Calculated properties

formula & system & functional & remark & integrated IR absorption intensity per cell, polarised along the surface normal [km/mol] \\
\hline
α-cristobalite SiO$_2$(101) slab bearing 4.9 single silanols (≡Si-OH) per square nanometer of surface & band of the torsion of OH bonded to Si (one mode per cell) at the reacting site after the step O-H* + Hf(MeCp)2Me(OMe) → O-Hf(MeCp)Me(OMe)* + MeCpH, computational cell 1.6 nm² in area & rev-vdW-DF2 & not checked against measurements; the product may have lower forms & 6.3 \\
Si(111), with one OH on each top Si atom & band of the O-H stretch of hydrogen-bonded OH bonded to Si (2 modes per cell) at the reacting site after the step O-H* + MoO2Cl2 → O-MoO2Cl* + HCl, 1.2 nm² cell & PBEsol & not checked against measurements; an idealized termination; the product may have lower forms & 78 \\
bare (0001) surface of β-Si$_3$N$_4$ & band of the C-C stretch of CH3 bonded to C (mixed with the N-C stretch of CH3 bonded to N; the 2nd highest in wavenumber of 3 such; 2 modes per cell) at the reacting site after the step Hf(NEtMe)4 → Hf(NEtMe)3* + NEtMe*, computational cell 1.5 nm² in area & rev-vdW-DF2 & not checked against measurements; the product may have lower forms & 16 \\
a-InGaZnO$_4$ with 6.9 surface OH sites per nm² & band of the O-H stretch of weakly hydrogen-bonded OH bonded to Ga (one mode per cell) at the reacting site before the step O-H* + MoO2Cl2 → O-MoO2Cl* + HCl, computational cell 1.2 nm² in area & r2SCAN+rVV10 & not checked against measurements; one small patch, and a learned potential made the glass & 0.9 \\
bare Ru(0001) surface & band of the antisymmetric deformation of CH3 bonded to N (the lower in wavenumber of 2 such; 2 modes per cell) at the reacting site after the step Hf(NMe2)4 → Hf(NMe2)3* + NMe2*, computational cell 1.0 nm² in area & PBEsol & not checked against measurements; the product may have lower forms & 0.8 \\
bare Mo(110) surface & band of the in-plane vibration of H bonded to three Mo (the lower in wavenumber of 2 such; one mode per cell) at the reacting site after the step SiHMe3 → SiMe3* + H*, computational cell 1.1 nm² in area & r2SCAN+rVV10 & not checked against measurements; the product may have lower forms & 0.0 \\
a-HfO$_2$ with 6.7 surface OH sites per nm² & band of the rock of CH3 bonded to Si (the highest in wavenumber of 3 such; 3 modes per cell) at the reacting site after the step O-H* + SiMe3(NMe2) → O-SiMe3* + HNMe2, computational cell 1.2 nm² in area & rev-vdW-DF2 & not checked against measurements; one small patch, and a learned potential made the glass; the product may have lower forms & 31 \\